Simulation summary

According to r2SCAN+SOC, TlMnCr2O8 (C2/m) has an orbital moments (spins along [1 −0.03 0.33], Mn) of -0.025 μB and an orbital moments (spins along [−0.20 0.53 1], Mn) of -0.005 μB.
According to r2SCAN+SOC, CaCo₂AsN (Cmcm, orthorhombic) has an orbital moments (spins along a, Co) of 0.070 μB.
At the r2SCAN+SOC level, Mn3Cr2Te8 (P-3m1) shows an orbital moments (spins along c, Mn) of 0.049 μB and an orbital moments (spins along a, Mn) of 0.047 μB.
At the r2SCAN+SOC level, Y2Fe2B2CN (P4mm) shows an orbital moments (spins along c, Fe) of 0.042 μB and an orbital moments (spins along a, Fe) of 0.050 μB.
At the r2SCAN+SOC level, manganese molybdenum fluoride (MnMoF₆) (P1̄, triclinic) shows an orbital moments (spins along [1 −0.69 −0.30], Mn) of 0.003 μB, an orbital moments (spins along [1 −0.69 −0.30], Mo) of -0.145 μB, an orbital moments (spins along [0.38 −0.03 1], Mn) of 0.001 μB and an orbital moments (spins along [0.38 −0.03 1], Mo) of -0.140 μB.
According to r2SCAN+SOC, CrFe₃Ni₁₂ intermetallic (P4/mmm, tetragonal) has an orbital moments (spins along c, Cr) of -0.004 μB and an orbital moments (spins along a, Cr) of -0.006 μB.
According to r2SCAN+SOC, VPd₃ intermetallic (P6₃/mmc, hexagonal) has an orbital moments (spins along c, V) of 0.009 μB and an orbital moments (spins along a, V) of 0.011 μB.
According to r2SCAN+SOC, yttrium chromium antimonide (Y₆CrSb₂) (P6̄2m, hexagonal) has an orbital moments (spins along c, Sb) of 0.002 μB and an orbital moments (spins along a, Sb) of 0.003 μB.
At the r2SCAN+SOC level, MoCr2Si (P42/mmc) shows an orbital moments (spins along [1 −1 0], Cr) of -0.008 μB and an orbital moments (spins along [110], Cr) of -0.005 μB.
According to r2SCAN+SOC, ScFeGa (Imma) has an orbital moments (spins along b, Fe) of 0.057 μB and an orbital moments (spins along c, Fe) of 0.052 μB.
At the r2SCAN+SOC level, scandium manganese phosphide (ScMnP) (P6̄2m, hexagonal) shows an orbital moments (spins along c, Mn) of 0.013 μB, an orbital moments (spins along a, Sc) of -0.005 μB and an orbital moments (spins along a, Mn) of 0.012 μB.
At the r2SCAN+SOC level, CaCoPdSi2 (I-4m2) shows an orbital moments (spins along [110], Co) of 0.055 μB.
At the r2SCAN+SOC level, MnCu₅Zn₆ intermetallic (Immm, orthorhombic) shows an orbital moments (spins along b, Mn) of 0.010 μB and an orbital moments (spins along c, Mn) of 0.011 μB.
According to r2SCAN+SOC, Cr₂CoIr₉ intermetallic (P4/mmm, tetragonal) has an orbital moments (spins along c, Co) of 0.085 μB and an orbital moments (spins along [110], Co) of 0.093 μB.
At the r2SCAN+SOC level, MnFeIr6 (P4/mmm) shows an orbital moments (spins along c, Fe) of 0.105 μB, an orbital moments (spins along [110], Mn) of 0.074 μB and an orbital moments (spins along [110], Fe) of 0.103 μB.
According to r2SCAN+SOC, yttrium cobalt boride (YCo₁₂B₆) (R3̄m, rhombohedral) has an orbital moments (spins along a, Y) of -0.006 μB.
According to r2SCAN+SOC, KVP₂S₇ (C2, monoclinic) has an orbital moments (spins along [0.63 0 1], V) of -0.030 μB.
At the r2SCAN+SOC level, VCoGa₅ intermetallic (P4/mmm, tetragonal) shows an orbital moments (spins along c, V) of -0.017 μB.
At the r2SCAN+SOC level, MnPt₉Al₂ intermetallic (P4/mmm, tetragonal) shows an orbital moments (spins along c, Mn) of 0.024 μB.
At the r2SCAN+SOC level, Co₄Ni₇Rh intermetallic (P1̄, triclinic) shows an orbital moments (spins along [0.79 1 −0.71], Rh) of 0.055 μB and an orbital moments (spins along [−0.71 1 0.86], Rh) of 0.054 μB.
At the r2SCAN+SOC level, Cr₂FeGeN (Pmm2, orthorhombic) shows an orbital moments (spins along a, N) of -0.002 μB and an orbital moments (spins along b, N) of 0.003 μB.
According to r2SCAN+SOC, WCoPt₆ intermetallic (C2/m, monoclinic) has an orbital moments (spins along [1 0 −0.84], W) of -0.013 μB, an orbital moments (spins along [1 0 −0.84], Co) of 0.064 μB and an orbital moments (spins along b, Co) of 0.038 μB.
At the r2SCAN+SOC level, lanthanum iron arsenide (La₆FeAs₂) (P6̄2m, hexagonal) shows an orbital moments (spins along a, Fe) of 0.038 μB.
According to r2SCAN+SOC, CrSn2F6 (P-1) has an orbital moments (spins along [1 0.10 −0.86], Cr) of -0.033 μB and an orbital moments (spins along [0.14 1 0.38], Cr) of -0.012 μB.
At the r2SCAN+SOC level, yttrium manganese germanide (YMn₂Ge₂) (I4/mmm, tetragonal) shows an orbital moments (spins along c, Mn) of 0.011 μB and an orbital moments (spins along a, Mn) of 0.014 μB.
At the r2SCAN+SOC level, iron zirconium germanide (Fe₂ZrGe) (Fm3̄m, cubic) shows an orbital moments (spins along a, Fe) of 0.054 μB.
At the r2SCAN+SOC level, Sr₂MnRh₂ intermetallic (Immm, orthorhombic) shows an orbital moments (spins along c, Mn) of 0.032 μB and an orbital moments (spins along [−0.78 1 0], Mn) of 0.020 μB.
At the r2SCAN+SOC level, MnPt5 (P-62m) shows an orbital moments (spins along c, Mn) of 0.040 μB and an orbital moments (spins along a, Mn) of 0.037 μB.
According to r2SCAN+SOC, titanium chromium platinum nitride (Ti₂CrPtN) (P4/mmm, tetragonal) has an orbital moments (spins along c, Cr) of 0.023 μB.
At the r2SCAN+SOC level, scandium iron germanide (ScFeGe) (P6̄2m, hexagonal) shows an orbital moments (spins along [120], Fe) of 0.063 μB and an orbital moments (spins along a, Fe) of 0.061 μB.
According to r2SCAN+SOC, K2TcBr4Cl2 (C2/m) has an orbital moments (spins along [0.84 0 1], Tc) of 0.037 μB, an orbital moments (spins along [0 1 0.04], Tc) of 0.000 μB, an orbital moments (spins along [0 1 0.04], Br) of 0.004 μB and an orbital moments (spins along [0 1 0.04], Cl) of 0.005 μB.
According to r2SCAN+SOC, sodium manganese chromium selenide (Na₄MnCr₃Se₈) (R3̄m, rhombohedral) has an orbital moments (spins along c, Mn) of 0.019 μB, an orbital moments (spins along c, Cr) of 0.002 μB, an orbital moments (spins along a, Mn) of 0.016 μB and an orbital moments (spins along a, Cr) of -0.001 μB.